| Crystal | Case | Theory | Remark | Result |
|---|---|---|---|---|
| Cu on Si's site near the interface of pseudomorphic Si0.75Ge0.25 on Si(001) | 2.0 Å into the Si from interface 1, at a site bonded to 4 Si | HISS | one site in one model; one charge is only metastable | transition level above valence band of Si0.75Ge0.25 (+1/0) -0.08 eV; transition level above valence band of Si0.75Ge0.25 (-2/-3) 1.33 eV |
| a Si vacancy near the interface of SiO2 on relaxed Si0.75Ge0.25(001) | 7.9 Å into the Si0.75Ge0.25 from interface 1, at a site bonded to 1 Ge + 3 Si | DFT-r2SCAN | one site in one model; the defect moves or rebonds away from this site; the same calculation in HSE06 missed its lab check | transition level above valence band of Si0.75Ge0.25 (0/-1) 0.24 eV; transition level above valence band of Si0.75Ge0.25 (-1/-2) 0.52 eV |